Computed values

compound & case & theory & remark & thermochemical threshold energy at 0 K [eV] \\
\hline
dissociative electron attachment to gas-phase H3PO3 yielding H⁻ and PO(OH)2 & parent molecule: phosphonic acid & PBE0-D3(BJ)//ωB97X-D3(BJ) & not checked against measurements & 3.18 \\